r²SCAN+rVV10 predicts that In2SnO5 (P2_1/m) has a total magnetic moment per atom of 0.00 μB per atom. r2SCAN predicts that ZnScN (Pmma) has a computed electronic band gap of 0.00 eV.